optB86b-vdW predicts that CaHfPt2Sb2 in P-4m2, tetragonal has an average volume per atom of 23 Å3/atom.
DFT-PBE gives Sc2AuSi2 in I4/mmm, tetragonal a ρ_calc of 5.48 g/cm^3, an energy relative to the most stable decomposition products of 563 meV/atom, a cohesive energy per atom of 4.31 eV atom⁻¹ and a density of states at the Fermi level of 0.82 per eV per atom.
DFT-r2SCAN gives L12 VPt3 a ρ_calc of 17.83 g/cm^3, an energy relative to the most stable decomposition products of -22 meV/atom, a cohesive energy per atom of 5.95 eV atom⁻¹ and a density of states at the Fermi level of 0.95 per eV per atom.
DFT-r2SCAN predicts that LiCuSi in Immm, orthorhombic has a net magnetization of 0.0 μB/atom.
r2SCAN+U gives NiCoCl4 in P2/m, monoclinic a ρ_calc of 3.62 g/cm^3 and an energy relative to the most stable decomposition products of 58 meV/atom.
DFT-r2SCAN predicts that Ni9Ga7 in Pm-3m, cubic has a bulk modulus K of 184 GPa.
DFT-r2SCAN predicts that ZrZnAl2 in I4/mmm, tetragonal has a net magnetization of 0.0 μB/atom.
DFT-r2SCAN predicts that CdNpF6 in Fm-3m has a ρ_calc of 4.56 g/cm^3 and a cohesive energy per atom of 4.72 eV atom⁻¹.
DFT-r2SCAN predicts that RhAsSe in Pca2_1, orthorhombic has a calculated energy gap of 1.0 eV.
r2SCAN+U gives Co2V2O7 in C2/c, monoclinic an E_f of -2.0 eV atom⁻¹.
DFT-r2SCAN predicts that the (111) surface of LuRe2 in Fd-3m has a work function Φ of 2.8 eV.
an optimally tuned hybrid (PBE-based) predicts that In3AlN4 in Pmn21 has a tuned short-range Hartree–Fock exchange fraction of 18.5 % and a Wannier spread Ω of the orbital used for tuning of 2.05 Å².
DFT-PBE predicts that SrMgAg in Pnma has an average volume per atom of 28 Å3/atom.
AFQMC on cohesion (with the RPA's size correction) gives CuAl2PN4 in I-42m, tetragonal an E_coh (AFQMC) of 5.22 eV atom⁻¹ and a relative correlation contribution to the cohesive energy of 43 %.
r2SCAN+U gives Cr2VO5 in Cc, monoclinic a ρ_calc of 4.87 g/cm^3 and an energy relative to the most stable decomposition products of 20 meV/atom.
an optimally tuned hybrid (PBE-based, with a spin-orbit correction) gives Rb2TiI6 in Fm-3m, cubic a calculated difference between the minimum direct gap and the fundamental gap with the optimally tuned hybrid functional of 0.02 eV.
DFT-r2SCAN predicts that Rb2PdF6 in P6_3mc, hexagonal has a net magnetization of 0.0 μB/atom.
r2SCAN+rVV10 predicts that vacancy-ordered double perovskite Cs2SnBr6 in Fm-3m, cubic has a ρ_calc of 4.57 g/cm^3, an energy relative to the most stable decomposition products of -87 meV/atom and a cohesive energy per atom of 2.98 eV atom⁻¹.
r2SCAN+rVV10 gives IrOF4 in C222_1, orthorhombic an energy relative to the most stable decomposition products of 27 meV/atom.
r2SCAN+rVV10 gives BiCuMo2O8 in I-4, tetragonal an E_f of -1.8 eV atom⁻¹.
r2SCAN+rVV10 gives CuZnMnVSe4 in I-4, tetragonal a largest atomic magnetic moment of 4.23 Bohr magnetons, a spontaneous magnetization of 0.45 T and a min(E_non-FM) − E_FM of 1 meV per magnetic atom.
DFT-r2SCAN predicts that KLaSe2 in P4/mmm, tetragonal (no spin) has a calculated energy gap of 0.4 eV.
DFT-r2SCAN gives NpAsTe in P21/m a net magnetization of 0.0 μB/atom.
r2SCAN+rVV10 predicts that PaNSe in R-3m, rhombohedral has an average volume per atom of 21 Å3/atom.